First-principles data

[hybrid DFT (HSE06)] cubic C in Fd-3m, no. 227, H(i) defect, charge 0, spin 1/2, about D3d symmetry, nucleus: C with 4 C at 1.54 to 1.56 Å, 2.53 Å from the atom with the most spin, mean of 12 alike: ¹³C Fermi contact term a = 5.88 MHz, anisotropic ¹³C HFC A_aniso (A∥ = A_iso + 2A_aniso) = 0.81 MHz, Voronoi atomic spin population ρ = 0.005 electrons, integrated s spin density inside the atomic PAW sphere = 0.001 electrons, p-projected spin magnetization within the atom's PAW sphere = 0.002 electrons
[optB88-vdW//rev-vdW-DF2] CH3CH(CH3)CH3 adsorbed on Ru(10-11) (remark: the same calculation in rev-vdW-DF2 missed its lab check): adsorption energy E_ads (negative = bound) = -0.64 eV, ΔE_form (ref. CH4(g) and H2(g)) = 1.26 eV
[DFT-LDA] strontium and tin co-doped GaN, hexagonal BN-like polymorph with planarity enforced, 8.33% and 8.33% of cation sites respectively, zero stress, one Ga40Sr4Sn4N48 special quasirandom structure (SQS) (remark: not checked against measurements): relative energy with respect to the wurtzite phase = 410.8 meV per formula unit
[r2SCAN with HSE06 band edges] anatase TiO2 in I41/amd, As on O's site (remark: an unsure finite-size correction; the host's gap is unsure; this method missed its lab check): E(+7/+5) - E_VBM = 1.95 eV, E_CBM - E(+7/+5) = 1.68 eV